Calculated properties

## rhombohedral Hf<sub>4</sub>BN<sub>2</sub>(0001) slab [R-3m]
RPBE results
remark: on (0001), with the saddle 1.81 eV below the gas
barrier to splitting gaseous CO in RPBE: 0.00 eV

## Y2Au2Zn15 [R-3m], (0001) surface
RPBE results
remark: on the YZn3 side of (0001), next to Y and Zn
barrier to splitting gaseous CO in RPBE: 0.54 eV
barrier to splitting adsorbed CO in RPBE: 1.18 eV
transition-state energy for splitting CO in RPBE: 0.537 eV
energy of CO's fragments side by side in RPBE: -1.06 eV

## trigonal Fe<sub>2</sub>Co<sub>3</sub>Ge(10-12) slab [P-3m1]
RPBE results
remark: on (10−12), next to Co and Fe
barrier to splitting gaseous CO in RPBE: 0.38 eV
barrier to splitting adsorbed CO in RPBE: 1.85 eV
transition-state energy for splitting CO in RPBE: 0.38 eV
energy of CO's fragments side by side in RPBE: -1.48 eV

## rhombohedral Hf<sub>2</sub>Nb<sub>2</sub>C<sub>3</sub>(10-17) slab [R-3m]
RPBE results
remark: on (10−17), with the saddle 1.00 eV below the gas
barrier to splitting gaseous CO in RPBE: 0.00 eV